Calculations on electrons in TaAgTeO6 (No. 163) with r2SCAN + spin-orbit coupling (remark: The undoped crystal's own electrons and holes change the coefficient by 10 μV/K or more up to 10¹⁸ per cm³ at 900 K, and the second set's often at heavier doping and lower temperature too. Those values hang on the gap, and on giving electrons and holes the same relaxation time. r2SCAN usually makes a gap too narrow. HSE06 gives these bands a gap of 2.26 eV) yield a Seebeck coefficient at 900 K and a carrier concentration of 1e+18 cm⁻³ of -575 uV/K, a Seebeck coefficient at 900 K and a carrier concentration of 1e+19 cm⁻³ of -454 uV/K, a Seebeck coefficient at 900 K and a carrier concentration of 1e+20 cm⁻³ of -258 uV/K and a Seebeck coefficient at 900 K and a carrier concentration of 1e+21 cm⁻³ of -75 uV/K.
With r2SCAN+U and HSE06, we obtain for TiCr2ZnO6 (No. 146) a C15 of -4.5 GPa.
With r2SCAN+U, we obtain for Mn2InTaO6 (R3) (at 300 K) a phonon frequency below which 50% of the heat is carried for a grain size of 100 nm of 71 cm-1 and a phonon frequency below which 90% of the heat is carried for a grain size of 100 nm of 198 cm-1.
Calculations on electrons in potassium aurate (No. 47) with r2SCAN + spin-orbit coupling yield a Seebeck coefficient at 900 K and a carrier concentration of 1e+18 cm⁻³ of -738 uV/K, a Seebeck coefficient at 900 K and a carrier concentration of 1e+19 cm⁻³ of -541 uV/K, a Seebeck coefficient at 900 K and a carrier concentration of 1e+20 cm⁻³ of -345 uV/K and a Seebeck coefficient at 900 K and a carrier concentration of 1e+21 cm⁻³ of -172 uV/K.
Calculations on BiMgO3 (P21/c) with r²SCAN yield an E_hull of 117 meV/atom, a cohesive energy per atom of 4.24 eV/atom, a ρ_calc of 7.30 g/cm³ and a formation energy E_f calculated with spin–orbit coupling (SOC) of -1.638 eV/atom.
With r2SCAN + spin-orbit coupling, we obtain for chalcopyrite silver gallium telluride (remark: The undoped crystal's own electrons and holes change the coefficient by 10 μV/K or more up to 10¹⁸ per cm³ at 900 K, and the second set's often at heavier doping and lower temperature too. Those values hang on the gap, and on giving electrons and holes the same relaxation time. r2SCAN usually makes a gap too narrow. HSE06 gives these bands a gap of 1.05 eV) a Seebeck coefficient at zero doping and T = 600 K of -345 uV/K and a Seebeck coefficient at zero doping and T = 900 K of -224 uV/K.
Calculations on Sb2TeS2 (No. 160) with r2SCAN and r2SCAN+rVV10 yield a high-frequency dielectric constant of 20.6, a lattice contribution to the static dielectric constant of 197, a refractive index n of 4.54, an optical birefringence of 1.392, a R (below Eg) of 0.408 and an αel of 27.8 Å³ per formula unit.
Calculations on TiHf7O16 (No. 2) with r²SCAN (remark: without LO-TO splitting) yield a highest Γ-point phonon frequency of 794 cm-1.